First-principles data

Compound; Space group; Functional; Density of states within about 0.2 eV of the Fermi energy [states/eV per atom]; Spin polarisation near the Fermi level [%]; Largest on-site spin moment [μB]
TiPTe3; R-3; PBE+D3(BJ); 0.550; 24.90; 0.746